Simulation summary

Formula; Case; Theory; Remark; Bader effective charge of titanium in the ground state [e]; Bader charge of Ti with the core hole (hole charge included) [e]; CLS_max − CLS_min for Ti 2p3/2 over like atoms (initial state) [eV]
clean TiN(100); "surface Ti atom (bonded to H and 5 N; 0.1 Å below the adsorbate-free surface's top heavy atom; one of 4 alike) beside reacted trisilylamine (rearranged), surface coverage 0.86 nm⁻²"; r²SCAN on r²SCAN+rVV10 geometries; other products may be lower; 1.81; 1.43; 0.17